Simulation summary

We ran r²SCAN on a carbon interstitial in NbN (niobium(III) nitride) (P-6m2, no. 187) (most stable site, C takes a site of N and pushes that atom out, C next to 1 N, host N displaced off the lattice sites, C taken from CH4 with release of H2) (remark: not checked against measurements) and found that its solution energy E_sol excluding zero-point energy is 6.54 eV and its solution energy E_sol including zero-point energy is 6.01 eV.
We ran r²SCAN on an osmium atom occupying a silicon lattice site in Mo3Si (trimolybdenum silicide) (Pm-3n, no. 223) (rich limits set by the pure elements or spontaneous vacancies, ignoring other compounds) (remark: not checked against measurements) and found that its defect formation energy of dissolved Os, Mo-rich chemical potentials, bulk Os reference is 0.55 eV and its defect formation energy of dissolved Os, Si-rich chemical potentials, bulk Os reference is 1.87 eV.
We ran r²SCAN on an iron atom occupying a molybdenum lattice site in MoSi2 (moly disilicide) (I4/mmm, no. 139) (remark: not checked against measurements; may not be converged with the cell's size) and found that its solution energy of Fe relative to bulk Fe and bulk Mo is 1.74 eV.
We ran RPBE on r2SCAN geometries on a silver atom occupying a silicon lattice site in TiSi2 (titanium disilicide) (Cmcm, no. 63) (the lowest of the inequivalent sites) (remark: not checked against measurements) and found that its solution energy of Ag relative to bulk Ag and bulk Si is 0.81 eV.
When one He atom in amorphous GeSe (at one cell's lowest site, centred 2.96 Å from the nearest atom of the undisturbed glass, closest contact He to Se 3.08 Å) is calculated with r2SCAN on r2SCAN+rVV10 geometries (remark: not checked against measurements; a learned potential made the glass), the ΔE_sol (free gas → dissolved state, negative if exothermic) is 0.11 eV.
When a palladium interstitial in Ti (titanium) (P63/mmc, no. 194) is calculated with r²SCAN (remark: not checked against measurements), the E_sol(Pd) vs. bulk Pd is 1.20 eV.
When a rhenium atom occupying a nickel lattice site in NiAl (nickel monoaluminide) (Pm-3m, no. 221) (rich limits set by the pure elements or spontaneous vacancies, ignoring other compounds) is calculated with PBEsol on r2SCAN geometries (remark: not checked against measurements), the defect formation energy of dissolved Re, Ni-rich chemical potentials, bulk Re reference is 1.51 eV and the defect formation energy of dissolved Re, Al-rich chemical potentials, bulk Re reference is 0.39 eV.
When Ca on Ta's site in TaSi2 (P6222) (rich limits set by the pure elements or spontaneous vacancies, ignoring other compounds) is calculated with r²SCAN (remark: not checked against measurements), the defect formation energy of dissolved Ca, Ta-rich chemical potentials, bulk Ca reference is 3.02 eV and the defect formation energy of dissolved Ca, Si-rich chemical potentials, bulk Ca reference is 1.64 eV.